Computed values

According to BLYP, the neutral Ge(i) defect in ordered Ge0.75Si0.25 (space group P3m1, trigonal) (Ge-rich environment, 36 atoms per supercell) (remark: doubtful: it includes the strain energy of another functional's geometry) has a formation energy of 4.19 eV. At the PET-MAD-S 1.6 (machine-learned potential) level, the (0001) surface of BaPb3 (space group R-3m) (22.6 Å film) shows a surface energy of 0.31 J/m².